Calculated properties

r²SCAN run on AuAgMg3 (space group Pm-3m) finished: ε2^inter(0.5 eV) = 87, ε2^inter(0.75 eV) = 49, ε2^inter(1 eV) = 35, ε2^inter(1.25 eV) = 27, ε2^inter(1.5 eV) = 28, ε2^inter(2 eV) = 8.9
r²SCAN run on LiRh(SO4)2 (space group C2/m) finished: heat of formation = -1.46 eV/atom